Calculated properties

- Sc2PtAlS (P4/nmm): r2SCAN number of 3d electrons per scandium atom in filled states 1.8, band center ε_3d − E_F of occupied Sc states -2.80 eV, number of 5d electrons per platinum atom in filled states 9.0, band center ε_5d − E_F of occupied Pt states -4.04 eV, number of 3p electrons per aluminum atom in filled states 2.3, band center ε_3p − E_F of occupied Al states -4.13 eV
- U3Ir3Sb4 (I-43d): r2SCAN number of 5s electrons per antimony atom in filled states 1.5, band center ε_5s − E_F of occupied Sb states -9.75 eV, number of 5p electrons per antimony atom in filled states 3.2, band center ε_5p − E_F of occupied Sb states -3.31 eV
- K3Tl3PbO8 (R-3m): r2SCAN number of 6s electrons per lead atom in filled states 1.0, occupied Pb 6s band centre relative to the VBM -6.37 eV, number of 6p electrons per lead atom in filled states 0.9, occupied Pb 6p band centre relative to the VBM -2.71 eV, number of 2p electrons per oxygen atom in filled states 5.0, occupied O 2p band centre relative to the VBM -1.49 eV
- K3SrPu2O9 (Cm): r2SCAN+U number of 3p electrons per potassium atom in filled states 6.0, occupied K 3p band centre relative to the VBM -12.53 eV, number of 6d electrons per plutonium atom in filled states 1.6, occupied Pu 6d band centre relative to the VBM -3.67 eV, number of 5f electrons per plutonium atom in filled states 4.7, occupied Pu 5f band centre relative to the VBM -2.42 eV
- Ca5MgGa4 (P4/mmm): r2SCAN number of 4s electrons per gallium atom in filled states 1.6, band center ε_4s − E_F of occupied Ga states -5.84 eV, number of 4p electrons per gallium atom in filled states 2.8, band center ε_4p − E_F of occupied Ga states -1.44 eV
- Mg2NiPdGe2 (Ibam): r2SCAN number of 3d electrons per nickel atom in filled states 8.9, band center ε_3d − E_F of occupied Ni states -2.09 eV, number of 4d electrons per palladium atom in filled states 9.4, band center ε_4d − E_F of occupied Pd states -3.81 eV, number of 4s electrons per germanium atom in filled states 1.6, band center ε_4s − E_F of occupied Ge states -8.94 eV
- C10H10B2N4 (P2_1/m): r2SCAN+rVV10 number of 2p electrons per carbon atom in filled states 2.8, occupied C 2p band centre relative to the VBM -4.41 eV, number of 1s electrons per hydrogen atom in filled states 0.8, occupied H 1s band centre relative to the VBM -5.19 eV, number of 2p electrons per boron atom in filled states 2.1, occupied B 2p band centre relative to the VBM -3.34 eV
- LiBaAlAs2 (C2/m): r2SCAN number of 5p electrons per barium atom in filled states 6.0, occupied Ba 5p band centre relative to the VBM -13.58 eV, number of 3p electrons per aluminum atom in filled states 1.9, number of 4s electrons per arsenic atom in filled states 1.6, occupied As 4s band centre relative to the VBM -10.21 eV, number of 4p electrons per arsenic atom in filled states 4.5
- ZrPt9Ga2 (P4/mmm): r2SCAN number of 4p electrons per gallium atom in filled states 2.1, band center ε_4p − E_F of occupied Ga states -4.98 eV
- HfZr4Zn3 (P4/mmm): r2SCAN number of 5d electrons per hafnium atom in filled states 3.0, band center ε_5d − E_F of occupied Hf states -1.38 eV, number of 4d electrons per zirconium atom in filled states 3.4, band center ε_4d − E_F of occupied Zr states -1.64 eV, number of 3d electrons per zinc atom in filled states 9.9, band center ε_3d − E_F of occupied Zn states -7.32 eV
- Rh3Cu (C2/m): r2SCAN number of 4d electrons per rhodium atom in filled states 8.2, band center ε_4d − E_F of occupied Rh states -2.94 eV, number of 3d electrons per copper atom in filled states 9.7, band center ε_3d − E_F of occupied Cu states -2.65 eV
- CsTl2SbO4 (Pmn2_1): r2SCAN+rVV10 number of 5p electrons per cesium atom in filled states 5.9, occupied Cs 5p band centre relative to the VBM -7.94 eV, number of 6s electrons per thallium atom in filled states 1.7, occupied Tl 6s band centre relative to the VBM -3.80 eV, number of 6p electrons per thallium atom in filled states 0.7, occupied Tl 6p band centre relative to the VBM -3.11 eV
- Rb2Cu3PdF12 (R-3m): r2SCAN+U number of 4p electrons per rubidium atom in filled states 6.0, occupied Rb 4p band centre relative to the VBM -8.28 eV, number of 3d electrons per copper atom in filled states 9.1, occupied Cu 3d band centre relative to the VBM -2.53 eV, number of 4d electrons per palladium atom in filled states 7.6, occupied Pd 4d band centre relative to the VBM -3.53 eV
- Ti2NbPt9 (P4/mmm): r2SCAN number of 3d electrons per titanium atom in filled states 2.7, band center ε_3d − E_F of occupied Ti states -3.54 eV, number of 4d electrons per niobium atom in filled states 4.1, band center ε_4d − E_F of occupied Nb states -4.24 eV, number of 5d electrons per platinum atom in filled states 8.9, band center ε_5d − E_F of occupied Pt states -4.35 eV
- CsSmMo2O8 (P-3m1): r2SCAN number of 2p electrons per oxygen atom in filled states 4.8, occupied O 2p band centre relative to the VBM -1.42 eV
- Sr6YCr(BO3)6 (R-3): r2SCAN+U number of 4d electrons per yttrium atom in filled states 1.1, occupied Y 4d band centre relative to the VBM -3.57 eV, number of 3d electrons per chromium atom in filled states 4.1, occupied Cr 3d band centre relative to the VBM -1.95 eV, number of 2p electrons per boron atom in filled states 1.0, occupied B 2p band centre relative to the VBM -4.54 eV